Calculated properties

When a two-dimensional (2D) nanosheet of PbZnSeTe is calculated with HISS (remark: doubtful), the electron affinity χ is 4.3 eV.
When a two-dimensional (2D) nanosheet of LaFI₂ (parallel-stacked bilayer, I on top of La) is calculated with rev-vdW-DF2, the electron affinity χ is 4.0 eV.
We ran HSE06@PBE on a sheet of CdBr2 and found that its electron affinity χ is 3.6 eV.
We ran rev-vdW-DF2 on a two-dimensional (2D) nanosheet of Ga₂TeSe (two stacked monolayers, same orientation, selenium over hollow sites) (remark: doubtful) and found that its electron affinity χ is 4.2 eV.